DFT results

| compound | symmetry | method | result | lab value |
|---|---|---|---|---|
| monoclinic KNaB₂O₄ | C2 | HSE | total magnetic moment per atom 0.00 Bohr magnetons per atom | - |
| ThNbGe | P4/nmm | phonons alone in r2SCAN, at 300 K | electron λ_mfp(300 K) 7.6 nm | - |
| hexagonal YRh₄Al₆ | P6̄m2 | r²SCAN | total magnetic moment per atom 0.00 Bohr magnetons per atom | - |
| AgBr | P63/mmc | r²SCAN | theoretical min. direct gap 1.65 eV | AgBr (phase not stated): smallest direct gap = 4.44 eV (4.2 K, exciton peak plus binding energy, optical absorption) |